[PET-OMAD-S (machine-learned potential)] 1T-TiSe2, 2D form, 1 monolayer (remark: doubtful: it includes the strain energy of another functional's geometry): energy of formation = -1.1 eV per atom